In₂GaTe₂Se (Immm, No. 71), 2 GPa by r2SCAN -> lattice constant a 4.163 angstrom, b 6.022 angstrom, unit-cell parameter c 12.50 angstrom, ρ 6.714 g/cm3, mean nearest-neighbor separation 2.890 angstrom, shortest Se–neighbor distance in the first coordination shell 2.866 angstrom
VNbO₄ (Cmmm, No. 65) by PBEsol -> lattice constant a 6.568 angstrom, b 6.661 angstrom, unit-cell parameter c 2.954 angstrom, ρ 5.341 g/cm3, mean nearest-neighbor separation 1.972 angstrom, shortest V–neighbor distance in the first coordination shell 1.962 angstrom
SnNbS₂Se₂ (P3m1, No. 156) by PBE+D3(BJ) -> lattice constant a 3.505 angstrom, unit-cell parameter c 11.96 angstrom, ρ 5.662 g/cm3, mean nearest-neighbor separation 2.583 angstrom
Hf₃ZrN₄ (Pm3̄m, No. 221) by PBE -> lattice constant a 4.550 angstrom, ρ 12.04 g/cm3, mean nearest-neighbor separation 2.275 angstrom
InGaO₃ (Cm, No. 8), uniaxially strained by +3% along [010] by PBEsol -> lattice constant a 12.08 angstrom, b 3.275 angstrom, unit-cell parameter c 6.399 angstrom, ρ 6.356 g/cm3, mean nearest-neighbor separation 1.962 angstrom, shortest Ga–neighbor distance in the first coordination shell 1.893 angstrom
GeSi₂N₄ (P2₁/m, No. 11), -3% (001) biaxial strain by PBEsol -> lattice constant a 7.510 angstrom, b 2.876 angstrom, unit-cell parameter c 7.855 angstrom, ρ 4.115 g/cm3, mean nearest-neighbor separation 1.732 angstrom, shortest Ge–neighbor distance in the first coordination shell 1.800 angstrom
AgBiSeTe (R3m, No. 160) by PBEsol -> lattice constant a 4.807 angstrom, unit-cell parameter c 19.05 angstrom, ρ 6.840 g/cm3, mean nearest-neighbor separation 2.767 angstrom, shortest Te–neighbor distance in the first coordination shell 2.797 angstrom, maximum first-shell Te–neighbour separation r_max 2.837 angstrom
HfWO₅ (Pm, No. 6), 5 GPa by r2SCAN -> lattice constant a 6.356 angstrom, b 3.746 angstrom, unit-cell parameter c 7.312 angstrom, ρ 8.441 g/cm3, mean nearest-neighbor separation 1.886 angstrom, avg. NN distance at the Hf site (6 neighbors) 2.056 angstrom
TiNbRu4IrAl3 (Amm2), -0.75% biaxial strain in the (100) plane by r2SCAN -> lattice constant a 3.093 angstrom, b 4.285 angstrom, unit-cell parameter c 21.18 angstrom, ρ 9.683 g/cm3, mean nearest-neighbor separation 2.559 angstrom, shortest Ti–neighbor distance in the first coordination shell 2.497 angstrom
Pb3Se2Te (C2/c), -0.8% biaxial strain in the (100) plane by PBE -> lattice constant a 7.805 angstrom, b 13.36 angstrom, unit-cell parameter c 7.698 angstrom, ρ 7.948 g/cm3, mean nearest-neighbor separation 3.111 angstrom, shortest Te–neighbor distance in the first coordination shell 3.210 angstrom
Tb₆Cr₁₆GeSi₆ (Fm3̄m, No. 225) by PBE -> lattice constant a 12.29 angstrom
In3GaTeSe3 (P3m1), +1% uniaxial strain along [0001] by PBE+D3(BJ) -> lattice constant a 4.040 angstrom, unit-cell parameter c 16.90 angstrom, ρ 5.412 g/cm3, mean nearest-neighbor separation 2.656 angstrom, shortest Ga–neighbor distance in the first coordination shell 2.625 angstrom, maximum first-shell Ga–neighbour separation r_max 2.673 angstrom